Calculations on the point defect Va(Cd) in cubic cadmium(II) telluride (spin-polarized, total moment 1 μB at charge state -1 and 0 μB at charge state -2) with r²SCAN (remark: one charge is never the lowest (negative U)) yield a configuration-coordinate difference ΔQ between the q = -1 and q = -2 equilibrium geometries of 2.49 amu^½ Å and a maximum displacement of any atom between the q = -1 and q = -2 geometries of 0.09 Å.

Calculations on the P(N)-F(i) complex in wurtzite gallium mononitride in P6_3mc (spin-polarized, total moment 0 μB at charge state +3 and 1 μB at charge state +2, not the lowest-energy structure but a metastable one at charge state +3) with HISS (remark: it has rearranged away from the named sites; one charge is never the lowest (negative U)) yield a configuration-coordinate difference ΔQ between the q = +3 and q = +2 equilibrium geometries of 2.00 amu^½ Å and a maximum displacement of any atom between the q = +3 and q = +2 geometries of 0.13 Å.

With HISS, we obtain for the Ga(Si)-Va(Ge) complex in zinc-blende SiGe in F-43m (atomically ordered alloy, net magnetization 0 μB/cell (q = +1), 1 μB/cell (q = 0)) (remark: the same atoms are lower as another defect) a configuration-coordinate difference ΔQ between the q = +1 and q = 0 equilibrium geometries of 3.91 amu^½ Å and a maximum displacement of any atom between the q = +1 and q = 0 geometries of 0.33 Å.

With HSE06, we obtain for a Ga vacancy near the interface of SiO2 on the polar faces of GaN (0.6 Å into the GaN from interface 1, the Ga face, (0001), of GaN against SiO2, at a site bonded to 3 N + 1 O) (remark: one site in one model; includes a wider rearrangement of the stack; not converged with the cell's size; this method missed its lab check; includes rebonding) a configuration-coordinate difference ΔQ between the +3 and +1 charge states of 14.4 amu^½ Å.

Calculations on S on C's site next to interstitial H in C in Fd-3m (net spin 1 μB at charge 0 and 0 μB at charge -1) with HSE06 yield a configuration-coordinate difference ΔQ between the q = 0 and q = -1 equilibrium geometries of 0.78 amu^½ Å and a maximum displacement of any atom between the q = 0 and q = -1 geometries of 0.11 Å.

Calculations on a near-interface V_C for SiO2 on polar-face 4H-SiC (model 3) (3.2 Å into 4H-SiC from interface 2 (C face, (000-1), 4H-SiC/SiO2), site bonded to 4 Si) with HSE06 (remark: one site in one model; includes a wider rearrangement of the stack; involves a charge that breaks a bond of the interface's own; this method missed its lab check; includes rebonding) yield a configuration-coordinate difference ΔQ between the +2 and 0 charge states of 11.8 amu^½ Å.

With HSE06, we obtain for the P(Si)-Sn(Si) complex in quartz (silicon(IV) oxide) in P3_221 (spin-polarized, total moment 1 μB at charge state 0 and 0 μB at charge state -1, not the lowest-energy structure but a metastable one at charge state 0) a configuration-coordinate difference ΔQ between the q = 0 and q = -1 equilibrium geometries of 7.11 amu^½ Å and a maximum displacement of any atom between the q = 0 and q = -1 geometries of 0.91 Å.

With DD-r2SCAN, we obtain for Pt on Al's site in α-Al2O3 in R-3c (net spin 1 μB at charge -4 and 0 μB at charge -5) (remark: it has rearranged away from the named sites; one charge is never the lowest (negative U); the same atoms are lower as another defect; an unsure charge correction) a configuration-coordinate difference ΔQ between the q = -4 and q = -5 equilibrium geometries of 8.09 amu^½ Å and a maximum displacement of any atom between the q = -4 and q = -5 geometries of 0.98 Å.

Calculations on Ga on Zn's site next to a vacancy of O in wurtzite ZnO in P63mc (net spin 0 μB at charge +3 and 1 μB at charge +2, in a metastable form at charge +3) with HISS (remark: one charge is never the lowest (negative U); the pair isn't bound at some charges) yield a configuration-coordinate difference ΔQ between the q = +3 and q = +2 equilibrium geometries of 5.63 amu^½ Å and a maximum displacement of any atom between the q = +3 and q = +2 geometries of 0.53 Å.

With r²SCAN, we obtain for the O(C)-H(i) complex in 4H-carborundum (cubic-like C lattice site (k), N↑ − N↓ = 0 at charge +1 and 1 at charge 0 (moments in μB), local-minimum but not lowest-energy structure at charge +1) a configuration-coordinate difference ΔQ between the q = +1 and q = 0 equilibrium geometries of 1.21 amu^½ Å and a maximum displacement of any atom between the q = +1 and q = 0 geometries of 0.25 Å.

Calculations on a substitutional vanadium impurity at the Ga site in monoclinic gallium sesquioxide (on Ga bonded to 6 O at 2.00 Å on average, magnetization 1 μB per cell at charge +1 and 2 μB per cell at charge 0) with HSE06 yield a configuration-coordinate difference ΔQ between the q = +1 and q = 0 equilibrium geometries of 1.40 amu^½ Å and a maximum displacement of any atom between the q = +1 and q = 0 geometries of 0.11 Å.

Calculations on the Al(Si)-O(N) complex in beta-trisilicon tetranitride in P6_3/m (on N bonded to 3 Si at 1.73 Å on average, magnetization 1 μB per cell at charge -1 and 0 μB per cell at charge -2) with HSE06 (remark: one charge is never the lowest (negative U); the pair isn't bound at some charges) yield a configuration-coordinate difference ΔQ between the q = -1 and q = -2 equilibrium geometries of 2.13 amu^½ Å and a maximum displacement of any atom between the q = -1 and q = -2 geometries of 0.37 Å.

With HSE06, we obtain for the point defect N(i) in monoclinic zirconium(IV) oxide in P2_1/c (spin-polarized, total moment 0 μB at charge state -1 and 1 μB at charge state -2) (remark: one charge is never the lowest (negative U)) a configuration-coordinate difference ΔQ between the q = -1 and q = -2 equilibrium geometries of 7.21 amu^½ Å and a maximum displacement of any atom between the q = -1 and q = -2 geometries of 1.21 Å.

With r²SCAN, we obtain for the point defect N(O) in magnesium monoxide in Fm-3m (spin-polarized, total moment 1 μB at charge state 0 and 0 μB at charge state -1) a configuration-coordinate difference ΔQ between the q = 0 and q = -1 equilibrium geometries of 1.30 amu^½ Å and a maximum displacement of any atom between the q = 0 and q = -1 geometries of 0.09 Å.

Calculations on interstitial H near the interface of amorphous Al2O3 on amorphous Si3N4 (1.1 Å into the amorphous Si3N4 from interface 2, bonded to 1 O at charge +1, bonded to 1 Al + 1 Si at charge -1) with HSE06 (remark: one site in one model; its depth differs with its charge; this method missed its lab check; includes rebonding) yield a configuration-coordinate difference ΔQ between the +1 and -1 charge states of 7.7 amu^½ Å.

Calculations on interstitial N in BN in F-43m (net spin 1 μB at charge 0 and 0 μB at charge -1) with DD-r2SCAN yield a configuration-coordinate difference ΔQ between the q = 0 and q = -1 equilibrium geometries of 0.64 amu^½ Å and a maximum displacement of any atom between the q = 0 and q = -1 geometries of 0.07 Å.

With HSE06, we obtain for Zn replacing Si near the interface of an amorphous SiO2 layer on amorphous InGaZnO4 (1.0 Å from interface 1 in a-SiO2, coordinated by 4 O) (remark: one site in one model; one charge is only metastable; includes a wider rearrangement of the stack; involves a charge at which the stack's own anions bond to each other; not converged with the cell's size; this method missed its lab check; includes rebonding) a configuration-coordinate difference ΔQ between the +1 and 0 charge states of 17.5 amu^½ Å.

Calculations on the point defect Hg(Ti) in rutile (titanium(IV) oxide) (spin-polarized, total moment 1 μB at charge state -1 and 0 μB at charge state -2) with HSE06 (remark: one charge is never the lowest (negative U); depends on the cell's size) yield a configuration-coordinate difference ΔQ between the q = -1 and q = -2 equilibrium geometries of 2.82 amu^½ Å and a maximum displacement of any atom between the q = -1 and q = -2 geometries of 0.16 Å.

With HSE06, we obtain for the point defect Hg(Ga) in zinc-blende gallium monophosphide (spin-polarized, total moment 1 μB at charge state 0 and 0 μB at charge state -1) (remark: depends on the cell's size) a configuration-coordinate difference ΔQ between the q = 0 and q = -1 equilibrium geometries of 1.20 amu^½ Å and a maximum displacement of any atom between the q = 0 and q = -1 geometries of 0.05 Å.

Calculations on the point defect As(Al) in w-aluminium nitride (spin-polarized, total moment 0 μB at charge state +2 and 1 μB at charge state +1) with HSE06 (remark: one charge is never the lowest (negative U)) yield a configuration-coordinate difference ΔQ between the q = +2 and q = +1 equilibrium geometries of 1.55 amu^½ Å and a maximum displacement of any atom between the q = +2 and q = +1 geometries of 0.29 Å.

Calculations on La on Zr's site in ZrSiO4 in I41/amd (net spin 2 μB at charge +1 and 1 μB at charge 0) with DD-r2SCAN yield a configuration-coordinate difference ΔQ between the q = +1 and q = 0 equilibrium geometries of 2.28 amu^½ Å and a maximum displacement of any atom between the q = +1 and q = 0 geometries of 0.16 Å.

With HSE06, we obtain for In_P close to the Al2O3–InP(001) interface, InP In-terminated (1.1 Å into the InP from interface 2, the lower cation-terminated (001) face of InP against Al2O3, at a site bonded to 4 In) (remark: one site in one model; includes a wider rearrangement of the stack; this method missed its lab check; includes rebonding) a configuration-coordinate difference ΔQ between the +2 and 0 charge states of 23.2 amu^½ Å.

With HISS, we obtain for the S(Ge)-Va(Ge) complex in germanium-I (spin-polarized, total moment 0 μB at charge state 0 and 1 μB at charge state -1) (remark: the spin is unsure) a configuration-coordinate difference ΔQ between the q = 0 and q = -1 equilibrium geometries of 3.01 amu^½ Å and a maximum displacement of any atom between the q = 0 and q = -1 geometries of 0.14 Å.

Calculations on N on O's site next to Ta on Hf's site in monoclinic HfO2 in P21/c (on the O site with 4 Hf neighbours at a mean 2.20 Å, net spin 1 μB at charge -1 and 2 μB at charge -2) with r²SCAN (remark: the pair isn't bound at some charges; one charge would lose its carrier to a band) yield a configuration-coordinate difference ΔQ between the q = -1 and q = -2 equilibrium geometries of 1.33 amu^½ Å and a maximum displacement of any atom between the q = -1 and q = -2 geometries of 0.09 Å.